Calculations on Sr₃BPO₃ (space group #194) (lattice parameters set to Ba₃BPO₃ values) with PBEsol+D3(BJ) yield a calculated lowest direct band-gap energy E_dir of 1.839 eV.
Calculations on Al₂CuAgO₄ (space group #187) (+0.5% (0001) biaxial strain) with PBEsol+U+D3 yield a calculated lowest direct band-gap energy E_dir of 2.575 eV.
With HSE06, we obtain for Al₃As₂Sb (space group #119) (+2.25% (110) biaxial strain) a calculated lowest direct band-gap energy E_dir of 1.682 eV.
With LDA, we obtain for LiSr2NSe (space group P4/mmm) (remark: doubtful: the gap is so narrow that the bands may be crossed or inverted) a calculated lowest direct band-gap energy E_dir of 0.246 eV.